{"formula": "ZnPbAs2", "sg": "I-42d", "case": "under 2 GPa", "xc": "MACE-MPA-0 (machine-learned potential)", "mean atomic volume [A^3/atom]": 26.4}